Simulation summary

formula & space group & case & theory & remark & result \\
\hline
CoIrSi & P4/nmm, tetragonal & Ru substitutional on Ir ($\mathrm{Ru_{Ir}}$), 1 out of 8 & PBEsol+DMFT & - & largest lasting moment of a d shell in the paramagnet 0.331 μB; largest instantaneous moment of a d shell 1.497 μB \\
FePdSb4 & P21/c & (001) surface, 6.4 Å film & PBEsol+DMFT & - & largest lasting moment of a d shell in the paramagnet 0.763 μB; largest instantaneous moment of a d shell 1.879 μB; mass enhancement of the quasiparticles 1.640 \\
AlNiTa$_4$ & P4/mcc, tetragonal & Ge substitutional on Al ($\mathrm{Ge_{Al}}$), 1 out of 4 & PBEsol+DMFT & - & largest lasting moment of a d shell in the paramagnet 0.065 μB; largest instantaneous moment of a d shell 1.089 μB \\
MnP-type PdSi & Pnma, orthorhombic & Sn substitutional on Si ($\mathrm{Sn_{Si}}$), 1 out of 16 & PBEsol+DMFT & - & largest lasting moment of a d shell in the paramagnet 0.025 μB; largest instantaneous moment of a d shell 0.779 μB \\
Cu2O & Pn-3m & Ru substituting for Cu, 1 in 16 & PBEsol+DMFT & doubtful: the run may have ended in a false, metastable or unconverged electronic or spin state & largest lasting moment of a d shell in the paramagnet 2.849 μB; largest instantaneous moment of a d shell 3.021 μB \\
hexagonal GaP & - & vanadium substitutional on Ga, 1 out of 18 & PBEsol+DMFT & - & largest lasting moment of a d shell in the paramagnet 2.137 μB; largest instantaneous moment of a d shell 2.499 μB \\
FeCrAs & P-62m, hexagonal & - & PBEsol+DMFT & not the ground state & largest lasting moment of a d shell in the paramagnet 2.311 μB; largest instantaneous moment of a d shell 2.898 μB \\
TaCo7 & Fm-3m & - & PBEsol+DMFT & - & largest lasting moment of a d shell in the paramagnet 0.838 μB; largest instantaneous moment of a d shell 1.678 μB \\
Al$_2$Fe$_6$B & P-62m, hexagonal & neutral Al on the Fe site ($\mathrm{Al_{Fe}}$) (13-fold site), 27-atom supercell & PBEsol+DMFT & - & largest lasting moment of a d shell in the paramagnet 1.826 μB; largest instantaneous moment of a d shell 2.296 μB \\
Co$_4$IrZr & F-43m, cubic & neutral Co on the Ir site ($\mathrm{Co_{Ir}}$), 24-atom supercell & PBEsol+DMFT & - & largest lasting moment of a d shell in the paramagnet 1.510 μB; largest instantaneous moment of a d shell 1.832 μB \\
NiPt$_{14}$V & P4/mmm, tetragonal & neutral H interstitial ($\mathrm{H_{i}}$), 32-atom supercell & PBEsol+DMFT & - & largest lasting moment of a d shell in the paramagnet 0.483 μB; largest instantaneous moment of a d shell 1.896 μB \\
Mo$_2$W$_3$Ta$_2$(0001) surface & R-3m, rhombohedral & 12.9 Å thin film & PBEsol+DMFT & - & largest lasting moment of a d shell in the paramagnet 0.095 μB; largest instantaneous moment of a d shell 1.755 μB; mass enhancement of the quasiparticles 1.027 \\
ZnRu$_3$Mn$_3$P$_4$ & P-6m2, hexagonal & - & PBEsol+DMFT & - & largest lasting moment of a d shell in the paramagnet 2.349 μB; largest instantaneous moment of a d shell 2.862 μB \\
MoCo4Pt & F-43m & V substituting for Mo, 1 in 4 & PBEsol+DMFT & - & largest lasting moment of a d shell in the paramagnet 0.530 μB; largest instantaneous moment of a d shell 1.942 μB \\
Mn$_8$Nb$_3$Si & P3m1, trigonal & - & PBEsol+DMFT & - & largest lasting moment of a d shell in the paramagnet 0.985 μB; largest instantaneous moment of a d shell 2.279 μB \\
CoCrP2 & Pmc21 & (110) surface, 8.2 Å film & PBEsol+DMFT & - & largest lasting moment of a d shell in the paramagnet 2.052 μB; largest instantaneous moment of a d shell 2.731 μB \\
Pt$_3$Cr & I4/mmm, tetragonal & neutral O interstitial ($\mathrm{O_{i}}$), 32-atom supercell & PBEsol+DMFT & - & largest lasting moment of a d shell in the paramagnet 3.118 μB; largest instantaneous moment of a d shell 3.458 μB \\
VMoS$_2$Se$_2$ & P-6m2, hexagonal & Bi substitutional on Mo ($\mathrm{Bi_{Mo}}$), 1 out of 4 & PBEsol+DMFT & - & largest lasting moment of a d shell in the paramagnet 0.661 μB; largest instantaneous moment of a d shell 1.887 μB \\
CuPtFe(110) surface & Imm2, orthorhombic & 8.6 Å thin film & PBEsol+DMFT & - & largest lasting moment of a d shell in the paramagnet 2.820 μB; largest instantaneous moment of a d shell 2.952 μB \\
Al$_6$FeSi$_2$ & P-62m, hexagonal & - & PBEsol+DMFT & - & largest lasting moment of a d shell in the paramagnet 0.227 μB; largest instantaneous moment of a d shell 1.610 μB; mass enhancement of the quasiparticles 1.167 \\
Al$_2$Co$_2$Ti & I4/mmm, tetragonal & Nb substitutional on Ti ($\mathrm{Nb_{Ti}}$), 1 out of 5 & PBEsol+DMFT & - & largest lasting moment of a d shell in the paramagnet 0.615 μB; largest instantaneous moment of a d shell 1.726 μB \\
TiAu2 & I4/mmm & (101) surface, 15.8 Å film & PBEsol+DMFT & - & largest lasting moment of a d shell in the paramagnet 0.506 μB; largest instantaneous moment of a d shell 1.706 μB; mass enhancement of the quasiparticles 1.444 \\
ZnSiO$_3$ & Ibam, orthorhombic & Co substitutional on Zn ($\mathrm{Co_{Zn}}$), 1 out of 8 & PBEsol+DMFT & - & largest lasting moment of a d shell in the paramagnet 2.876 μB; largest instantaneous moment of a d shell 2.898 μB \\
L12 Ir$_3$Ti & - & - & PBEsol+DMFT & - & largest lasting moment of a d shell in the paramagnet 0.000 μB; largest instantaneous moment of a d shell 1.565 μB \\